First-principles data

DFT (r2SCAN) predicts that substitutional As on Ge site 24 (7 Ti neighbors) in the amorphous Ti₀.₅₀(Si,Ge)0.50 contact layer on Si₀.₅Ge₀.₅ (wide sample 6) has an extra volume due to the impurity atom of 0.621 Å^3, a residual energy after dopant removal of 0.00095 eV and an unsigned residual change in volume following dopant removal of 0.51 Å^3. DFT (r2SCAN) predicts that S substituting for Ge in plane 1 at the interface of amorphous Ti₀.₅₀(Si,Ge)0.50 on Si₀.₅Ge₀.₅ (site 4, with 1 Ti, 1 Ge and 2 Si neighbors, sample 15) has an extra volume due to the impurity atom of -5.41 Å^3, a residual energy after dopant removal of 0.33 eV and an unsigned residual change in volume following dopant removal of 6.1 Å^3. DFT (r2SCAN) predicts that arsenic incorporated in the film on the silicon site surrounded by 4 titanium and 4 silicon atoms (site 10) in sample 6 of silicon contacted with amorphous Ti₀.₅₀Si₀.₅₀ has an extra volume due to the impurity atom of 1.98 Å^3, a residual energy after dopant removal of 0.0016 eV and an unsigned residual change in volume following dopant removal of 0.24 Å^3. DFT (r2SCAN) predicts that antimony incorporated in the film on the silicon site surrounded by 7 titanium and 3 silicon atoms (site 4) in sample 3 of silicon contacted with amorphous Ti₀.₅₀Si₀.₅₀ has an extra volume due to the impurity atom of 8.54 Å^3, a residual energy after dopant removal of 0.00060 eV and an unsigned residual change in volume following dopant removal of 0.19 Å^3. DFT (r2SCAN) gives wide sample 5 of the a-Ti₀.₅₀(Si,Ge)0.50-on-Si₀.₅Ge₀.₅ contact with Sn incorporated on Ge site 4 in plane 1 (coordination: 2 Ti, 2 Si) an extra volume due to the impurity atom of 4.81 Å^3, a residual energy after dopant removal of -0.00015 eV and an unsigned residual change in volume following dopant removal of 0.38 Å^3. DFT (r2SCAN) predicts that the Sn dopant occupying void site 1, surrounded by 1 Ti and 8 Si atoms, in the film of amorphous-Ti₀.₅₀Si₀.₅₀-on-Si contact sample 1 has an extra volume due to the impurity atom of 16.7 Å^3, a residual energy after dopant removal of 0.00057 eV and an unsigned residual change in volume following dopant removal of 0.11 Å^3. DFT (r2SCAN) gives P for Si in the film (site 11, with 8 Ti and 1 Si as neighbours) at a contact of amorphous Ti0.50Si0.50 on Si, sample 14 an extra volume due to the impurity atom of -1.52 Å^3, a residual energy after dopant removal of -0.00031 eV and an unsigned residual change in volume following dopant removal of 0.041 Å^3. DFT (r2SCAN) gives the B-on-Si defect in atomic layer 5 (site 1, next to 4 Si atoms) of the Si/amorphous Ti₀.₅₀Si₀.₅₀ junction, sample 13 an extra volume due to the impurity atom of -12.1 Å^3, a residual energy after dopant removal of 0.0020 eV and an unsigned residual change in volume following dopant removal of 0.53 Å^3. DFT (r2SCAN) predicts that Ga_Si in layer 1 of the a-Ti₀.₅₀(Si,Ge)0.50/Si₀.₅Ge₀.₅ contact (wide sample 9, site 2, coordination: 1 Ti, 1 Ge, 3 Si) has an extra volume due to the impurity atom of -0.478 Å^3, a residual energy after dopant removal of 0.0014 eV and an unsigned residual change in volume following dopant removal of 0.028 Å^3. DFT (r2SCAN) gives Sb_Ge in plane 2 of a-Ti₀.₅₀(Si,Ge)0.50/Si₀.₅Ge₀.₅ contact sample 15 (site 4, neighbours: 4 Ge) an extra volume due to the impurity atom of 6.50 Å^3, a residual energy after dopant removal of 0.00062 eV and an unsigned residual change in volume following dopant removal of 0.0025 Å^3.